Within DFT (PBEsol), TaNbC₂ [P4/mmm] is found to have a lowest ω_opt(Γ) (< 0 if imaginary) of 183.8 1/cm.